{"compound": "GaAlNP", "space_group": "Cc, monoclinic", "method": "evGW0@r²SCAN", "calculated band gap [eV]": 2.58}
{"compound": "Zr2RuSi2", "space_group": "Immm, orthorhombic", "system": "uniaxial strain ∥ [001]: +1%, transverse dimensions constant", "method": "r²SCAN", "calculated band gap [eV]": 0.00}